Calculated properties

ZrSnS2Se2, freestanding sheet, +1.5% in-plane biaxial strain by RPBE (remark: doubtful) → vacuum work function 5.90 eV
SnMoSe3S, freestanding sheet by DFT (PBEsol) (remark: doubtful) → vacuum work function 5.48 eV
ZrSnSSe3, freestanding sheet, uniaxially strained by +3.6% along a shortest lattice vector by vdW-DF-C09 (remark: doubtful) → vacuum work function 6.06 eV
tantalum disulphide (TaS2), freestanding sheet, +4% in-plane biaxial strain by DFT (PBEsol) → vacuum work function 6.07 eV
carbon (C), freestanding sheet, +4% in-plane uniaxial strain perpendicular to the shortest lattice vector by DFT (PBEsol) (remark: doubtful) → vacuum work function 4.44 eV
NbMoS3Se, freestanding sheet, -1% in-plane biaxial strain by DFT (LDA) (remark: doubtful) → vacuum work function 6.19 eV
titanium(IV) selenide (TiSe2), freestanding sheet by HSEsol (remark: doubtful: this k-mesh is coarse for a metal) → vacuum work function 5.22 eV
vanadium(IV) telluride (VTe2), freestanding sheet by DFT (PBEsol) → vacuum work function 5.07 eV